DFT results

Task: estimate the r2SCAN result for lithium metatantalate (LiTaO₃) (space group R3m).
Answer: Ta quadrupolar coupling magnitude 525 MHz, maximum tantalum nuclear quadrupole resonance (NQR) frequency 113 MHz, O-site Vzz 2.29 ×10²¹ V/m², quadrupole asymmetry parameter for oxygen 0.06, O quadrupolar coupling magnitude 1.42 MHz and maximum oxygen nuclear quadrupole resonance (NQR) frequency 0.426 MHz